With MACE-MPA-0+D3(BJ) (machine-learned potential), we obtain for LuYO3 [C2/m, #12] a formation energy of -3.81 eV/atom.

With PET-OMAD-S (machine-learned potential), we obtain for SnGeSb2Te5 [Cm, #8] a formation energy of -0.11 eV/atom.

With vdW-DF-C09, we obtain for Ta4NbC5 [C2/m] (remark: doubtful: it includes the strain energy of another functional's geometry) a formation energy of -0.74 eV/atom.

With PBEsol, we obtain for Na3MnCAsO7 [P21/m, #11] a formation energy of -1.63 eV/atom.

Calculations on LaNiZnSi [Cmmm, #65] with MACE-MPA-0 (machine-learned potential) yield a formation energy of -0.61 eV/atom.

With PET-OMat-S (machine-learned potential), we obtain for GeSnSiN4 [Cm, #8] a formation energy of -0.18 eV/atom.

With PBE, we obtain for TiSiO4 [Pmn21] a formation energy of -2.72 eV/atom.

With PBE+D4, we obtain for rock-salt LuSe [Fm-3m] (remark: doubtful: it includes the strain energy of another functional's geometry) a formation energy of -1.65 eV/atom.